Calculated properties

Q: What does r²SCAN give for InPS2Se2 (C2, monoclinic)?
A: The unit cell dimension a is 8.308 Å, the b is 9.282 Å, the c lattice constant is 5.811 Å, the volumetric mass density is 3.781 g cm⁻³, the average distance from each atom to its closest neighbor is 2.180 Å and the average bond length from P to its 4 closest atoms is 2.128 Å.

Q: What does r²SCAN give for C-site B (B_C) (site 2 of 2) in Ta4AuC3 (P63/mmc, hexagonal) (with 16.7% boron)?
A: The unit cell dimension a is 3.150 Å, the c lattice constant is 24.30 Å, the mean distance between the dopant and its 6 nearest neighbours is 2.230 Å and the change in cell volume per atom is 0.939 %.

Q: What does r²SCAN give for Al6P3AsSb2 (Pm)?
A: The unit cell dimension a is 5.733 Å, the b is 4.054 Å and the c lattice constant is 12.17 Å.

Q: What does r²SCAN give for Cu-site Ca (Ca_Cu) in chalcopyrite CuInS2 (I-42d, tetragonal) (substitution level 1/8)?
A: The unit cell dimension a is 5.609 Å, the c lattice constant is 11.29 Å, the mean distance between the dopant and its 4 nearest neighbours is 2.667 Å and the change in cell volume per atom is 4.604 %.

Q: What does GGA-PBEsol give for YS2 (P21/c)?
A: The unit cell dimension a is 7.817 Å, the b is 3.842 Å, the c lattice constant is 7.717 Å, the volumetric mass density is 4.386 g cm⁻³, the average distance from each atom to its closest neighbor is 2.548 Å and the lattice angle β of the conventional cell is 90.03 deg.
In the lab, YS2 (phase not stated) shows a density of 4.35 g/cm³ (x-ray).

Task: estimate the r²SCAN+D3(BJ) result for In3Se4 (R-3m).
Answer: unit cell dimension a 3.995 Å and c lattice constant 38.28 Å
Measurements on In3Se4 (R-3m) find a = 3.964, c = 39.59 Å (layered rhombohedral).

Task: estimate the r²SCAN result for CaNi4Si6 (I-42m, tetragonal).
Answer: unit cell dimension a 6.056 Å, c lattice constant 8.415 Å, volumetric mass density 4.771 g cm⁻³, average distance from each atom to its closest neighbor 2.307 Å and min. internuclear distance 2.193 Å

Task: estimate the r²SCAN result for Ba-site Sr (Sr_Ba) in BaB6 (Pm-3m, cubic) (substitution level 1/8).
Answer: unit cell dimension a 4.258 Å, mean distance between the dopant and its 24 nearest neighbours 3.126 Å and change in cell volume per atom -0.659 %

Q: What does HSE give for Mg-site Co (Co_Mg) (4-fold site) in Mg2SiO4 (Cmc21, orthorhombic) (substitution level 1/12)?
A: The unit cell dimension a is 2.759 Å, the b is 9.390 Å, the c lattice constant is 9.372 Å and the change in cell volume per atom is 0.311 %.

Q: What does r²SCAN+D3(BJ) give for Te-site Cl (Cl_Te) in tetradymite-type Bi2Te2Se (R-3m, rhombohedral) (substitution level 1/14)?
A: The unit cell dimension a is 4.330 Å, the c lattice constant is 30.57 Å, the mean distance between the dopant and its 3 nearest neighbours is 2.982 Å and the change in cell volume per atom is -0.116 %.

Task: estimate the GGA-PBEsol result for K-site Sr (Sr_K) in K2LiNiF6 (Fm-3m, cubic) (substitution level 1/6).
Answer: unit cell dimension a 7.877 Å, mean distance between the dopant and its 12 nearest neighbours 2.696 Å and change in cell volume per atom 0.115 %

Q: What does r²SCAN give for Ga-site Al (Al_Ga) in BaCaZn2Ga2 (P-3m1, trigonal) (substitution level 1/8)?
A: The unit cell dimension a is 4.587 Å, the c lattice constant is 8.019 Å, the mean distance between the dopant and its 3 nearest neighbours is 2.649 Å and the change in cell volume per atom is 0.500 %.

Task: estimate the GGA-PBEsol result for a thin (11-20)-oriented layer of IrRhNi2Al4 (approximately 8 Å thick, {110} in cubic notation).
Answer: unit cell dimension a 7.190 Å, b 7.191 Å, average distance from each atom to its closest neighbor 2.484 Å and vertical distance between the top and bottom atoms 6.435 Å

Task: estimate the GGA-PBEsol result for Ge-site As (As_Ge) (4-fold site) in YPt2Ge2 (Cmme, orthorhombic) (substitution level 1/12).
Answer: unit cell dimension a 5.896 Å, b 5.945 Å, c lattice constant 10.36 Å, mean distance between the dopant and its 4 nearest neighbours 2.518 Å and change in cell volume per atom 0.351 %

Task: estimate the r²SCAN result for hexagonal close-packed Al.
Answer: unit cell dimension a 2.810 Å and c lattice constant 4.684 Å

Q: What does GGA-PBEsol give for CrPt (P4/mmm, tetragonal) (remark: not the ground state)?
A: The unit cell dimension a is 2.631 Å, the c lattice constant is 3.805 Å, the volumetric mass density is 15.57 g cm⁻³, the average distance from each atom to its closest neighbor is 2.631 Å and the min. internuclear distance is 2.631 Å.

Q: What does r²SCAN give for Au-site In (In_Au) (6-fold site) in Ni3Au3Te8 (R-3m, rhombohedral) (substitution level 1/6)?
A: The unit cell dimension a is 7.865 Å, the c lattice constant is 19.94 Å, the mean distance between the dopant and its 6 nearest neighbours is 2.931 Å and the change in cell volume per atom is 1.410 %.

Task: estimate the HSE result for Sb substituting for Bi (site 2 of 2) in SrBi2ZrO6 (R3) (1 in 8).
Answer: unit cell dimension a 6.071 Å, c lattice constant 15.63 Å and change in cell volume per atom 2.633 %

Q: What does GGA-PBEsol give for sodium incorporated on the cobalt sublattice in TaCo2 (Fd-3m) (1/16 substitution)?
A: The unit cell dimension a is 6.693 Å, the mean distance between the dopant and its 6 nearest neighbours is 2.429 Å and the change in cell volume per atom is 2.227 %.

Q: What does r²SCAN give for Ru-site Co (Co_Ru) (site 2 of 2) in NbRu3 (I4/mmm, tetragonal) (substitution level 1/24)?
A: The unit cell dimension a is 3.848 Å, the c lattice constant is 7.810 Å, the mean distance between the dopant and its 12 nearest neighbours is 2.702 Å and the change in cell volume per atom is -0.715 %.

Q: What does r²SCAN give for Hg-site Ir (Ir_Hg) in metacinnabar (HgS) (substitution level 1/16)?
A: The unit cell dimension a is 5.899 Å, the mean distance between the dopant and its 4 nearest neighbours is 2.292 Å and the change in cell volume per atom is -1.473 %.

Q: What does r²SCAN give for Li substituting for Cu (site 1 of 4) in Cu10Sn3 (P63/m) (1 in 20)?
A: The unit cell dimension a is 7.312 Å, the c lattice constant is 7.832 Å, the mean distance between the dopant and its 6 nearest neighbours is 2.628 Å and the change in cell volume per atom is 0.676 %.

Q: What does r²SCAN give for In-site Ga (Ga_In) (site 1 of 2) in Sc12In3Sn (P4/mmm, tetragonal) (substitution level 1/6)?
A: The unit cell dimension a is 4.506 Å, the c lattice constant is 18.00 Å, the mean distance between the dopant and its 12 nearest neighbours is 3.137 Å and the change in cell volume per atom is -1.204 %.

Q: What does r²SCAN give for Zr2TaMoC4 (R3m, rhombohedral)?
A: The unit cell dimension a is 3.228 Å, the c lattice constant is 31.39 Å, the volumetric mass density is 8.926 g cm⁻³, the average distance from each atom to its closest neighbor is 2.259 Å and the min. internuclear distance is 2.218 Å.